{"formula": "surface formed when 6.3 F atoms per nm² are added to clean Ge(100) with p(2×2) dimer buckling", "case": "recoil ejection of F from the surface, 5.165 eV primary knock-on atom F in the topmost position, 1 F–Ge bond to the slab, directed along the normal toward vacuum, 1.28 nm² cell, 0 K, one simulation", "xc": "r²SCAN molecular dynamics", "rise of the F (at 7.84 fs) [Å]": 0.53, "rise of the F (at 17.69 fs) [Å]": 1.06, "rise of the F (at 30.83 fs) [Å]": 1.57, "rise of the F (at 47.7 fs) [Å]": 2.08, "rise of the F (at 67.21 fs) [Å]": 2.55}
{"formula": "rearranged form of fluorinated β-Ga2O3(010), with terminal F and bridging F", "case": "recoil ejection of F from the surface, kick along the outward normal to the F atom, which has 2 F-Ga bonds to the surface and lies 0.31 Å below the highest atom, 1.37 nm² cell at 0 K, one trajectory after a recoil of 6.866 eV", "xc": "r²SCAN molecular dynamics", "rise of the F (at 6.65 fs) [Å]": 0.54, "rise of the F (at 14.44 fs) [Å]": 1.07, "rise of the F (at 22.54 fs) [Å]": 1.51, "rise of the F (at 35.24 fs) [Å]": 2.03, "rise of the F (at 51.75 fs) [Å]": 2.56, "rise of the F (at 69.75 fs) [Å]": 3.04}